Task: estimate the HSE06 result for Sc2GaTe (Cmcm).
Answer: calculated band gap 0.0 eV

Task: estimate the HSE06 result for BaLi₂SiTe₄ (I4̄2m).
Answer: calculated band gap 1.4 eV

Task: estimate the HSE06 result for BiInO₄ (Cmmm).
Answer: calculated band gap 0.9 eV

Task: estimate the HSE06 result for Cs₁₂F₂₈Ir₃Mo (Immm).
Answer: calculated band gap 0.4 eV